Calculations on rocksalt AgI with r2SCAN+rVV10 yield a hole mass in the heaviest direction of 0.50 mₑ, a holes' distance to the next band at their edge of 0.00 eV, an electrons' least distance to the next band, among the states near their edge of 4.66 eV, a holes' least distance to the next band, among the states near their edge of 0.00 eV, a greatest mass of either carrier in any direction of 0.50 mₑ and a greater of the two carriers' density-of-states masses of 4.68 mₑ.